| Formula | Space group | System | Theory | Remark | Result | measured |
|---|---|---|---|---|---|---|
| tetragonal Sc-Ag-Cu compound Sc4AgCu(110) surface | P4/mmm, no. 123 | 6.9 Å slab | GGA-PBEsol | - | N(E) within ~0.2 eV of E_F 1.323 states/eV per atom; highest spin moment of any atom 0.000 μ_B | - |
| tetragonal Sr2Pd4P3Sb | P-4m2, no. 115 | neutral antimony self-interstitial, simulation box of 30 atoms | r²SCAN | - | maximum atomic displacement in the host lattice 3.072 Å | - |
| TiNiCu2 | - | (010) film, about 8 Å thick (on the ordered crystal's own axes), with Ag for the outermost Cu | HSE | - | calculated E_g 0.00 eV | - |
| D019 Fe3Sn | - | indium substitutional on iron, site fraction 1/18 | optB88-vdW | - | N(E) within ~0.4 eV of E_F 0.805 states/eV per atom; spin polarization ratio near the Fermi energy -28.36 %; net spin magnetisation per cell 39.59 μ_B; highest spin moment of any atom 2.417 μ_B | - |
| hexagonal hafnium tantalum boride (HfTaB4) | P6/mmm, no. 191 | - | HSE | doubtful: it includes the strain energy of another functional's geometry | E_form -0.92 eV/atom | - |
| trigonal lead hafnium tin oxide (Pb3Hf2SnO9) | P3m1, no. 156 | phosphorus substitutional on oxygen (site 2 of 3), site fraction 1/18 | HSE | - | calculated gap between the highest occupied and lowest unoccupied levels 0.000 eV | - |
| orthorhombic cobalt palladium silicide (Co2Pd3Si10) | Immm, no. 71 | - | r²SCAN | - | mean atomic volume 14.4 Å3/atom | - |
| tetragonal Hf-Mn compound Hf4Mn | I4/m, no. 87 | titanium substitutional on hafnium, site fraction 1/20 | GGA-PBEsol | - | ΔE_sub -0.01 eV | - |
| rhombohedral Ta-W-Mo compound Ta3W2Mo3 | R-3m, no. 166 | neutral tungsten on the molybdenum site, simulation box of 32 atoms | r²SCAN+SOC | - | N(E) within ~0.4 eV of E_F 0.529 states/eV per atom | - |
| tetragonal VW2Ge3Si3 | I4mm, no. 107 | aluminum substitutional on germanium (next to 1 Ge, 4 Si, 1 V and 4 W), site fraction 1/12 | r²SCAN | - | ΔE_sub -0.50 eV | - |
| rhombohedral Ru-Ir-Co compound Ru2IrCo2 | R3m, no. 160 | gold substitutional on cobalt (next to 6 Co and 6 Ru), with 25% gold | GGA-PBEsol | - | N(E) within ~0.4 eV of E_F 1.257 states/eV per atom; spin polarization ratio near the Fermi energy -6.67 %; highest spin moment of any atom 1.263 μ_B | - |
| orthorhombic vanadium gallium carbide (V3GaC) | Cmcm, no. 63 | - | r²SCAN | - | N(E) within ~0.4 eV of E_F 0.642 states/eV per atom | - |
| tetragonal scandium manganese silicide (ScMnSi) | P4/nmm, no. 129 | (001) facet, 13.3 Å slab | mBEEF | - | work function φ 3.21 eV | - |
| rhombohedral Pt-Pd-Ga compound PtPd3Ga4 | R3, no. 146 | - | r²SCAN | - | cell length a 6.956 Å; unit-cell edge length c 8.462 Å | - |
| monoclinic bismuth gallium oxide (BiGaO3) | P21/c, no. 14 | (001) facet, 3.8 Å slab | r²SCAN+rVV10 | - | calculated E_g 3.78 eV | - |
| monoclinic BaGaP2O8 | C2/m, no. 12 | neutral oxygen vacancy (site 2 of 3), simulation box of 36 atoms | r²SCAN | - | N(E) within ~0.4 eV of E_F 0.467 states/eV per atom | - |
| Mo2SSeTe2 | - | neutral selenium vacancy in a sheet, simulation box of 36 atoms | GGA-PBEsol | doubtful | CBM depth below vacuum 4.31 eV | - |
| orthorhombic calcium platinum phosphide (CaPtP) | Pmc21, no. 26 | neutral platinum vacancy (site 1 of 2), 24-atom supercell, elemental reference states | r²SCAN-L | doubtful: it includes the strain energy of another functional's geometry | ΔE_f 2.29 eV | - |
| orthorhombic Sr2Ti2Bi2OF2 | Fmmm, no. 69 | - | r²SCAN | - | N(E) within ~0.4 eV of E_F 0.330 states/eV per atom | - |
| trigonal Pd-Cu-Al compound Pd2CuAl3(11-20) surface | P-3m1, no. 164 | 6.4 Å slab | PET-OMat-S (machine-learned potential) | - | E_surf 1.05 J/m2 | - |
| monoclinic I | P2/c, no. 13 | - | HISS | - | calculated largest eigenvalue gap in the neighborhood of the Fermi level 1.594 eV; calculated gap between the highest occupied and lowest unoccupied levels 1.594 eV | I (Cmce): band gap 1.25 eV (bulk crystalline iodine) |
| rubidium sodium rhodium bromide (Rb2NaRhBr6) | - | slab cut parallel to the (10-10) plane, film thickness ~13 Å, plane indexed on the ordered lattice, Cs replacing the outermost Rb atoms | GGA-PBEsol | - | average nearest-neighbor distance 2.730 Å; height difference Δz between the highest and lowest atoms 10.44 Å; d_NN between a substituted site and the rest of the film 3.536 Å | - |
| rhombohedral ruthenium palladium silicide (RuPdSi4) | R-3m, no. 166 | neutral ruthenium on the palladium site, simulation box of 24 atoms | OFR2 | - | N(E) within ~0.4 eV of E_F 0.464 states/eV per atom | - |
| orthorhombic zirconium titanium platinum silicide (ZrTiPt2Si2) | Pmc21, no. 26 | (010) facet, 22.3 Å slab | r²SCAN | - | E_surf 2.37 J/m2 | - |
| tetragonal La-Y-Mg-Cd compound LaYMg2Cd4 | P4/mmm, no. 123 | - | r²SCAN | - | mean atomic volume 24.3 Å3/atom | - |
| hexagonal Ca-La-Rh-In compound CaLaRh4In2(11-20) surface | P-6m2, no. 187 | 4.5 Å slab | GGA-PBEsol | - | N(E) within ~0.2 eV of E_F 0.907 states/eV per atom | - |
| tetragonal Pd-Au-Ag-In compound PdAuAgIn | I-4m2, no. 119 | - | rVV10 | doubtful: it includes the strain energy of another functional's geometry | E_form -0.21 eV/atom | - |
| alpha-cristobalite BeF2(001) surface | - | 9.9 Å slab | v2-sregTM | - | ionisation energy 9.52 eV | - |
| monoclinic ordered HfS1.4Se0.6 | Cm, no. 8 | nanosheet, 2 ML | HISS | - | ionisation energy 6.92 eV | - |
| orthorhombic magnesium iridium oxide (MgIrO4) | Pnc2, no. 30 | phosphorus substitutional on oxygen (next to 2 Ir and 1 Mg), site fraction 1/16 | vdW-DF2 | - | N(E) within ~0.4 eV of E_F 0.634 states/eV per atom | - |
| Gd3Ni3AlGa2 | Amm2 | - | SevenNet-0 (machine-learned potential) | - | mean atomic volume 18.4 Å3/atom | - |
| tetragonal hafnium silicide (Hf3Si2) | P4/mbm, no. 127 | gold substitutional on hafnium (4-fold site), site fraction 1/24 | GGA-PBEsol | - | ΔE_sub 0.78 eV | - |